HfSn3S8, 2D slab, in-plane εxx = εyy = +1%; GGA-PBE; electron affinity (EA) 5.9 eV